Calculations on Zn substituting for Al complexed with Zn substituting for Al in wurtzite AlN in P63mc (charge +1, spin 3/2, about Cs symmetry, nucleus: Al with 4 N at 1.86 to 1.89 Å, 1.89 Å from the atom with the most spin) with DD-PBE0 on HSE06 geometries yield a ²⁷Al C_Q of -4.88 MHz and a ∫(ρ↑ − ρ↓) dV over the atom's Voronoi cell of -0.004 electrons. Calculations on N substituting for O complexed with Ca substituting for Al in corundum (Al2O3) (charge -1, spin 1/2, about C1 symmetry, nucleus: Al with 5 O at 1.88 to 1.97 Å and 1 N at 1.96 Å, 1.96 Å from the atom with the most spin) with PBEsol on HSE06 geometries yield a ²⁷Al C_Q of -5.46 MHz and a ∫(ρ↑ − ρ↓) dV over the atom's Voronoi cell of -0.001 electrons.